Formula, System, Method, Remark, AEA [eV]
gaseous SiF3(OSiMe3), name: trifluoro(trimethylsiloxy)silane, r2SCAN-D4//ωB97X-D3(BJ), not checked against measurements; the ion is at best metastable; a dipole-bound anion wouldn't show in this basis, -0.51